Simulation summary

* atomic F adlayer on the Si-terminated ZrSi₂(021) surface (c < a < b), slab area 0.92 × 10⁻¹⁴ cm² per cell: RPBE//rev-vdW-DF2 (remark: not checked against measurements; lies above a mixture of thinner and denser layers in rev-vdW-DF2) mean reaction energy per adsorbate for forming the adlayer from F₂(g), at 4.4 nm⁻² -3.79 eV
* RuB (P6̄m2, No. 187): rev-vdW-DF2 nearest-neighbor B-B distance 2.854 angstrom, nearest B–Ru separation 2.182 angstrom, nearest-neighbor Ru-Ru distance 2.854 angstrom
* intrinsic stacking fault (ISF) on (111) in random fcc Cu₀.₉₁₇Au₀.₀₈₃, neglecting segregation: DFT (r2SCAN) (remark: this method missed its lab check) planar fault energy 49.3 mJ/m²
* lone hafnium atom on a free-standing one-layer 1H-NbS₂ membrane with one missing S atom in the top face, at its adsorption site for approach from above, sheet supercell of 47 atoms: rev-vdW-DF2 work function of the face carrying the atom 5.45 eV
* the gas-phase dissociative ionization e⁻ + Be(OH)2 → Be(OH)⁺ + OH + 2 e⁻: CCSD(T)//ωB97X-D3(BJ) (remark: not checked against measurements) thermodynamic energy threshold E_thr at 0 K 14.18 eV
* pristine Si(001)(2×1), band of the antisymmetric Si-H stretch of SiH3 bonded to Sn (one mode per cell) at the reacting site after the step SiH4(g) → SiH3* + H* (at the two atoms of one dimer (bare Si and bare Sn)), computational cell 2.4 nm² in area: DFT-PBEsol (remark: not checked against measurements; the product may have lower forms; rough, from few k-points) in-plane IR intensity per cell (x + y) 69 km/mol
* gas-phase dissociation 1,4-C6H4F2 → C6H3F2 (SMILES Fc1[c]cc(F)cc1) + H, parent molecule: 1,4-difluorobenzene: PBE0-D3(BJ)//ωB97X-D3(BJ) (remark: not checked against measurements) bond dissociation energy (BDE) at 0 K 4.78 eV
* gaseous Si(OH)3, name: trihydroxosilicon: ωB97M-V//ωB97X-D3(BJ) cation energy change on optimisation from the neutral molecule's geometry -1.53 eV, energy of the relaxed anion relative to the anion at the neutral geometry -0.69 eV
* Ta(cyclo[CCHCHCHCH])(CO)4 adsorbed on Al-terminated Al3Ta(110): optB88-vdW//rev-vdW-DF2 (remark: the same calculation in rev-vdW-DF2 missed its lab check) ΔE_f [Ta(s), CH₄(g), H₂O(g), H₂(g) reference] 11.28 eV
* elementary step *MoH → *Mo + *H on Mo(321): RPBE//rev-vdW-DF2 forward activation barrier from the adsorbed reactant 0.13 eV
* gas-phase dissociative electron attachment e⁻ + InF3(NHMe2) → InF2(NHMe2) + F⁻: ωB97M-V//ωB97X-D3(BJ) (remark: not checked against measurements) thermodynamic energy threshold E_thr at 0 K 1.50 eV
* SiCl₃I adsorbed on the TiSi₂ (131) facet terminated by silicon and titanium (C54 structure, a axis shortest, c axis longest): optB88-vdW//rev-vdW-DF2 (remark: the same calculation in rev-vdW-DF2 missed its lab check on binding energies; an adsorbate has partly split; some starts fell apart, so it may be short-lived) harmonic Gibbs free energy of adsorption at 10 Pa and 200 °C -1.15 eV, harmonic Gibbs free energy of adsorption at 10 Pa and 300 °C -0.90 eV, harmonic Gibbs free energy of adsorption at 10 Pa and 400 °C -0.66 eV
* *CHCHCHCHC → *CCHCHCHC + *H over Ru(101̄5): harmonic transition-state theory on RPBE//rev-vdW-DF2 common logarithm of the rate constant of the back reaction in s⁻¹ per site, at 300 °C and unit coverages 5.8
* non-crystalline In–Ga–Zn oxide with [In]:[Ga]:[Zn] = 5:1:6, Zn atom (with a share of the trapped electrons; neighbours O at 1.97, 2.04 and 2.05 Å; nearest metal In at 2.73 Å; 5.01 Å from the defect) at interstitial H (charge -1; as a hydroxyl; nearest metals Zn at 2.3 Å, In at 2.6 Å, In at 2.8 Å, Zn at 2.9 Å and In at 2.9 Å): DFT (r2SCAN) (remark: a learned potential made the glass; it may ionize in a larger cell; metals trap two of the electrons, and in HSE06 such forms are almost never as stable as charge +1) additional s electron count in the atom's sphere compared with its defect-free value 0.05
* hydrogenated amorphous SiC with 42 atomic percent hydrogen (simulated as Si₄₀C₄₄H₆₀), reaction Si-Si + HF → Si-F + H-Si of one molecule with one Si-Si bond, at a representative 2.4 Å Si–Si bond, attacked Si coordinated by 1 H, 1 C and 2 Si, leaving Si by 3 C and 1 Si at 89°, 111° and 119° to the bond: r2SCAN on r2SCAN+rVV10 geometries (remark: barely checked against measurements; the glass is a bond-switching model; other bonds change too; probably about 0.2 eV too low, to judge by coupled cluster on molecules; the highest of 2 saddles) E_TS (vs. free gas + empty glass) 1.68 eV, ΔE‡ relative to the molecule's lowest minimum beside the bond 2.02 eV
* Ti(NH₃)Cl₃* → Ti(NH₃)Cl₂* + Cl* on N/Ti-terminated TiN(100): optB88-vdW//rev-vdW-DF2 (remark: the same calculation in rev-vdW-DF2 missed its lab check) forward activation barrier from the adsorbed reactant 0.94 eV